DFT results

* KSb(PO4)2 (space group R-3), mobile electrons: HSE06+SOC highest power factor over relaxation time (300 K) 3.7 ×10¹⁰ W/(m K² s), highest power factor over relaxation time (600 K) 8.4 ×10¹⁰ W/(m K² s), highest power factor over relaxation time (900 K) 11 ×10¹⁰ W/(m K² s)
* TbPdGa (space group Pnma): r2SCAN plasma energy 3.8 eV, root mean square Fermi speed 0.45 ×10⁶ m/s, coupling weighted logarithmic mean phonon energy 9.0 meV, coupling weighted root mean square phonon energy 12 meV, lambda times mean square phonon energy 76 meV², phonon energy below which half of lambda lies 9.4 meV
* Hf3SnO8 (space group P2): r2SCAN elastic constant (C11) 308 GPa, elastic constant (C12) 172 GPa, elastic constant (C13) 170 GPa, elastic constant (C22) 266 GPa, elastic constant (C23) 91.4 GPa, elastic constant (C33) 321 GPa
* MnRh2Te2Se2 (space group C2/m): r2SCAN rms displacement along one axis at 0 K (Mn) 0.052 Å, rms displacement along one axis at 0 K (Rh) 0.035 Å, rms displacement along one axis at 0 K (Te) 0.035 Å, rms displacement along one axis at 0 K (Se) 0.041 Å
* SiO2 (silica) (space group P2_1/c): r2SCAN mean on site force constant (Si) 796 N/m, mean on site force constant (O) 421 N/m
* orthorhombic perovskite sodium magnesium hydride, mobile electrons: r2SCAN+SOC highest power factor over relaxation time (300 K) 13 ×10¹⁰ W/(m K² s), highest power factor over relaxation time (600 K) 44 ×10¹⁰ W/(m K² s), highest power factor over relaxation time (900 K) 79 ×10¹⁰ W/(m K² s)
* ThB2O5 (space group C2/c): r2SCAN rms displacement at 298 K (Th, a) 0.068 Å, rms displacement at 298 K (Th, b) 0.075 Å, rms displacement at 298 K (Th, c) 0.078 Å, rms displacement at 298 K (B, a) 0.079 Å, rms displacement at 298 K (B, b) 0.100 Å, rms displacement at 298 K (B, c) 0.091 Å
* LiFeSiO4 (space group Pc): r2SCAN+U and HSE06 elastic constant (C46) -0.4 GPa
* EuBi2O4I (space group P4/mmm): r2SCAN and HSE06 strongest infrared line 271 cm-1, strongest infrared line's intensity 4647 km/mol, total infrared intensity 7190 km/mol, highest polar longitudinal frequency 507 cm-1
* CuMgRhO4 (space group Imma), at 600 K: r2SCAN lattice thermal conductivity within one 100 nm grain (a) 5.1 W/(m K), lattice thermal conductivity within one 100 nm grain (b) 7.0 W/(m K), lattice thermal conductivity within one 100 nm grain (c) 5.1 W/(m K)
* CaMg2AsP (space group P3m1), evaluated at temperature T = 300 K: r2SCAN lattice thermal conductivity within one 100 nm grain (a) 4.7 W/(m K), lattice thermal conductivity within one 100 nm grain (b) 4.7 W/(m K), lattice thermal conductivity within one 100 nm grain (c) 3.1 W/(m K)
* MgGeSb2 (space group I-42d): r2SCAN+rVV10 and r2SCAN strongest Raman line 74 cm-1, strongest Raman line percent of area 25, strongest Raman line efficiency 11000 ×10⁻⁹ per cm per sr, total Raman efficiency 45000 ×10⁻⁹ per cm per sr, mean electronic permittivity 13.01